Simulation summary

zinc-blende gallium phosphide, pair made of Si at the Ga position and a Ga vacancy, charge +1, spin 3/2, about Cs symmetry, nucleus: P with 1 Si at 2.26 Å and 2 Ga at 2.40 Å, 3.87 Å from the atom with the most spin by DFT-HSE06 (remark: the ground state is unsure; the isotropic part lacks core polarization) => isotropic ³¹P hyperfine coupling a 178 MHz, axial ³¹P hyperfine coupling b (A∥ = a + 2b) 27.7 MHz